{"formula": "a-Y₀.₇₁Hf₀.₂₉O₀.₇₈₉N₀.₅₇₁", "xc": "r2SCAN+rVV10", "remark": "a learned potential made the glass", "density (d) [g/cm3]": 6.478, "Young's modulus [GPa]": 127, "average cation CN": 5.62, "mean nearest-neighbour bond distance [angstrom]": 2.260, "ΔEf [eV atom⁻¹]": -2.89}